Crystal	Case	Functional	Remark	NQCC C_Q for ¹⁷O [MHz]	EFG asymmetry parameter η
amorphous In-Zn oxide (In:Zn = 1:3)	O atom (bonded to 1 In and 3 Zn at 1.98 to 2.12 Å), defect-free, quenched sample 4	r2SCAN	such values missed their lab check; a learned potential made the glass; the sign means little, as η is near 1	1.28	0.92